First-principles data

We ran r²SCAN on V<sub>6</sub>NiPd [Pm-3] and found that its plasma frequency is 2.39 eV, its rms Fermi velocity is 1.79 ×10⁵ m/s and its resistivity times mean free path is 18.1 ×10⁻¹⁶ Ω m². We ran r2SCAN+rVV10 on Ba<sub>2</sub>SnGeTe<sub>5</sub> [Cmc2<sub>1</sub>] and found that its volume is 35.6 Å³/atom. When NbCuGa<sub>2</sub> [P4/mmm] is calculated with r²SCAN, the colour CIELAB (L*) is 73, the colour CIELAB (a*) is 0.00, the colour CIELAB (b*) is -1 and the colour CIELAB (C*) is 2. We ran r2SCAN+rVV10 shifted to the HSE06 gap on Rb4As2S5 [Cm] and found that its refractive index at long wavelengths is 1.98, its electronic permittivity is 3.90, its refractive index at 589 nm is 2.07, its birefringence at long wavelengths is 0.156, its birefringence at 589 nm is 0.190 and its Abbe number is 13. We ran r2SCAN+rVV10 on BaGeSe<sub>3</sub> [Cmce] and found that its hole mass (along a) is 0.25 m_e, its hole mass (along b) is 1.6 m_e and its hole mass (along c) is 5.1 m_e. When Sc<sub>4</sub>InSiN<sub>2</sub> [P-6m2] is calculated with r²SCAN, the electrons per atom (filled shells, Sc 3d) is 1.7, the band centre from the Fermi level (filled shells, Sc 3d) is -2.58 eV, the electrons per atom (filled shells, In 5s) is 1.2, the band centre from the Fermi level (filled shells, In 5s) is -5.26 eV, the electrons per atom (filled shells, In 5p) is 2.4 and the band centre from the Fermi level (filled shells, In 5p) is -2.34 eV. We ran r²SCAN on K<sub>6</sub>CuSi<sub>2</sub>O<sub>8</sub> [P-1] and found that its elastic constant (C24) is 7.7 GPa, its elastic constant (C25) is -3.3 GPa, its elastic constant (C26) is -14.5 GPa, its elastic constant (C34) is 7.8 GPa, its elastic constant (C35) is -0.5 GPa and its elastic constant (C36) is -0.7 GPa. We ran r2SCAN+rVV10 on Sr<sub>2</sub>MgSbAs [Cmc2<sub>1</sub>] and found that its bulk over shear modulus is 1.59, its longitudinal sound speed is 4.20 km/s, its transverse sound speed is 2.46 km/s, its mean sound speed is 2.73 km/s, its Debye temperature is 258 K and its minimum lattice thermal conductivity is 0.51 W/(m K). We ran r2SCAN+rVV10 on RbMnAlTe<sub>3</sub> [Cmcm] and found that its band centre from the valence band top (filled shells, Te 5s) is -11.33 eV, its electrons per atom (filled shells, Te 5p) is 4.8 and its band centre from the valence band top (filled shells, Te 5p) is -2.76 eV. We ran r²SCAN on Y3Pt4Ga2 [C2/m] and found that its electrons per atom (filled shells, Y 4d) is 1.9, its band centre from the Fermi level (filled shells, Y 4d) is -2.83 eV, its electrons per atom (filled shells, Pt 5d) is 9.0, its band centre from the Fermi level (filled shells, Pt 5d) is -3.69 eV, its electrons per atom (filled shells, Ga 4s) is 1.2 and its band centre from the Fermi level (filled shells, Ga 4s) is -7.13 eV. When TiPd5Pt6 [Immm] is calculated with r²SCAN, the colour CIELAB (L*) is 87, the colour CIELAB (a*) is 0.00, the colour CIELAB (b*) is 2 and the colour CIELAB (C*) is 2. We ran r²SCAN on Ba<sub>3</sub>SrGa<sub>2</sub> [Pmc2<sub>1</sub>] and found that its mean Bader basin volume (Ba) is 34.7 Å³, its mean Bader basin volume (Sr) is 26.7 Å³ and its mean Bader basin volume (Ga) is 53.3 Å³. We ran r²SCAN on CaP [P-6m2] and found that its electron mass (in the ab plane) is 1.8 m_e and its electron mass (along c) is 0.10 m_e. When the Mössbauer hyperfine parameters of 119Sn in Ba<sub>2</sub>ScMg<sub>3</sub>Sn<sub>4</sub> [P-4m2] is calculated with r²SCAN, the mean isomer shift against CaSnO3 or SnO2 is 2.00 mm/s. We ran r²SCAN on LiAl2PN4 [I-42m] and found that its electron effective mass is 0.41 m_e. We ran r²SCAN on HfCu2Ag [Fm-3m] and found that its reflectance (450 nm) is 36 %, its reflectance (550 nm) is 39 %, its reflectance (633 nm) is 64 % and its reflectance (650 nm) is 64 %.